Calculated properties

We ran r2SCAN+rVV10 on the reaction Ru(tmm)(CO)3 → C7H5O3Ru* + H* (by C-H scission; Ru(tmm)(CO)3 = tricarbonyl(trimethylenemethane)ruthenium) at a full inhibitor layer of 1-octanethiol (bound by OctSH → C8H17S* + ½ H2; 5.7 per nm²) on clean (0001) surface of ruthenium (cell footprint 1.57 nm²) (remark: not checked against measurements; from a constrained structure, not a true saddle; the inhibitors move aside, over an unknown barrier) and found that its ETS relative to the separated reactants is 4.74 eV, its activation energy Ea referenced to the adsorbed state is 5.06 eV and its transition-state energy difference between the inhibited and uninhibited surfaces (inhibited − uninhibited, each at its best site) is 8.37 eV.
When the reaction [C6H6N]* + InMe3 → Me* + [C6H6N]InMe2 (InMe3 = trimethylindium) at a full inhibitor layer of aniline (bound by aniline + OH* → C6H6N* + H2O; 4.2 per nm²), less one molecule per cell, on a-HfO2 (6.7 OH/nm²) (cell footprint 1.19 nm²) is calculated with optB88-vdW//r2SCAN+rVV10 (remark: not checked against measurements; from a constrained structure, not a true saddle; one patch of a glass that a learned potential made; the products lie above the transition state), the ETS relative to the separated reactants is 0.14 eV.